Computed values

- NbP (I4₁md, No. 109), -2% biaxial strain parallel to (001): r2SCAN E_strained − E_unstrained 15.51 meV per atom, average in-plane stress (tensile positive) -7.783 GPa
- MoTeO6 (Pmn21), +2% biaxial strain in the (010) plane, other dimensions held: rev-vdW-DF2 E_strained − E_unstrained 7.262 meV per atom, average in-plane stress (tensile positive) 4.902 GPa
- w-AlN, -2% biaxial strain parallel to (0001): PBE E_strained − E_unstrained 12.57 meV per atom, average in-plane stress (tensile positive) -9.676 GPa
- Ni3Pb2S2 (R-3m), +2% biaxial strain in the (0001) plane: vdW-DF2 E_strained − E_unstrained 3.174 meV per atom, average in-plane stress (tensile positive) 1.418 GPa
- alpha-Zn₃P₂ (P4₂/nmc, No. 137), biaxially strained by +2% in the (100) plane, cell otherwise fixed: PET-OMAD-S+D3(BJ) (machine-learned potential) E_strained − E_unstrained 7.943 meV per atom, average in-plane stress (tensile positive) 3.531 GPa
- ZrNbN₂ (I4₁/amd, No. 141), +2% biaxial strain parallel to (001): LDA (remark: doubtful) E_strained − E_unstrained 18.91 meV per atom
- AuCuPb₄Sn₄ (C2, No. 5), +1% biaxial strain parallel to (001): PET-OMat-S (machine-learned potential) E_strained − E_unstrained 0.992 meV per atom, average in-plane stress (tensile positive) 0.568 GPa
- InGa3AlSb5 (Imm2), +2.4% biaxial strain in the (001) plane: MACE-MPA-0 (machine-learned potential) E_strained − E_unstrained 6.681 meV per atom, average in-plane stress (tensile positive) 1.412 GPa
- Cu6SbAsS8 (Pm), +2.4% biaxial strain in the (100) plane: PET-OMAD-S (machine-learned potential) E_strained − E_unstrained 9.293 meV per atom, average in-plane stress (tensile positive) 3.342 GPa
- K₂PdCl₄ (P4/mmm, No. 123), +2.4% biaxial strain parallel to (100): r2SCAN E_strained − E_unstrained 2.652 meV per atom, average in-plane stress (tensile positive) 0.739 GPa
- SnSi₂O₆ (C2, No. 5), biaxially strained by -2.25% in the (001) plane, cell otherwise fixed: CHGNet 0.3.0 (machine-learned potential) E_strained − E_unstrained 1.656 meV per atom, average in-plane stress (tensile positive) -0.876 GPa
- rock-salt TiN, -1.5% biaxial strain parallel to (001): GFN1-xTB (tight binding) E_strained − E_unstrained 4.476 meV per atom, average in-plane stress (tensile positive) -6.151 GPa
- TaCu (R3̄m, No. 166), +2.25% biaxial strain parallel to (0001): PBEsol (remark: doubtful) E_strained − E_unstrained 15.74 meV per atom
- ScInAlN3 (P3m1), +2% biaxial strain in the (0001) plane, other dimensions held: PBEsol E_strained − E_unstrained 13.33 meV per atom, average in-plane stress (tensile positive) 9.825 GPa
- MgLa2O4 (I4/mmm), +1.6% biaxial strain in the (001) plane, other dimensions held: PET-OMat-S+D3(BJ) (machine-learned potential) E_strained − E_unstrained 6.358 meV per atom, average in-plane stress (tensile positive) 4.514 GPa
- Sr₂TlAsI₂ (P6̄m2, No. 187), biaxially strained by +2.25% in the (0001) plane, cell otherwise fixed: PET-MAD-S 1.6 (machine-learned potential) E_strained − E_unstrained 6.479 meV per atom, average in-plane stress (tensile positive) 1.135 GPa
- ordered Mg₀.₄Zn₀.₆O (R3m, No. 160), uniaxial strain ε = -1% along [0001]: SevenNet-0 (machine-learned potential) E_strained − E_unstrained 0.639 meV per atom, σ_uniaxial (tensile > 0) -1.660 GPa
- HgZnS2 (P3m1), +4.5% shear strain between [1-100] and [11-20]: Stillinger-Weber (force field) E_strained − E_unstrained 4.334 meV per atom, τ 1.343 GPa
- WReS₄, two-dimensional crystal, uniaxial Δa/a_0 = +2%, with a the shortest lattice vector: MACE-MPA-0 (machine-learned potential) E_strained − E_unstrained 3.398 meV per atom, σ_2D (uniaxial, tensile positive) 1.789 N/m
- ordered In₀.₅Ga₀.₅Se₀.₅Te₀.₅ (Cm, No. 8), -1% biaxial strain parallel to (100): MACE-MPA-0 (machine-learned potential) E_strained − E_unstrained 1.556 meV per atom, average in-plane stress (tensile positive) -0.972 GPa
- ordered GeS₀.₂₅Se₀.₇₅ (Pm, No. 6), +1% biaxial strain parallel to (001): rev-vdW-DF2 E_strained − E_unstrained 1.192 meV per atom, average in-plane stress (tensile positive) 0.922 GPa
- Mo₃Ru₃Al₅ (Cm, No. 8), +2.4% biaxial strain parallel to (001): PET-OMat-S (machine-learned potential) E_strained − E_unstrained 9.499 meV per atom, average in-plane stress (tensile positive) 3.682 GPa
- Ti (P6/mmm, No. 191), -0.8% biaxial strain parallel to (112̄0): EAM (force field) E_strained − E_unstrained 1.317 meV per atom, average in-plane stress (tensile positive) -1.534 GPa
- ZrS2, sheet, -1.5% biaxial strain in its plane: GFN1-xTB (tight binding) E_strained − E_unstrained 3.886 meV per atom, mean in-plane 2D stress (positive = tensile) -1.034 N/m